DFT results

Crystal & Space group & Method & Energy above hull [meV/atom] & Cohesive energy [eV/atom] & Density [g/cm³] & Formation energy with spin-orbit coupling [eV/atom] \\
\hline
monoclinic Li$_{2}$Ge$_{3}$I$_{8}$ & C2/m, no. 12 & r²SCAN+rVV10 & 16 & 2.70 & 4.81 & -0.604 \\